Simulation summary

According to PBEsol on HSE06 geometries, an As–Ga defect pair (As_Ga–Ga_As) in ZB gallium arsenide (charge +1, spin 1/2, about Cs symmetry, nucleus: As with 4 Ga at 2.45 to 2.46 Å, 8.0 Å from the atom with the most spin, mean of 2 alike) (remark: probably depends on the cell's size; sensitive to the k-mesh; rough, as it's sensitive to the k-mesh) has an arsenic-75 quadrupolar coupling constant C_Q of -9.09 MHz.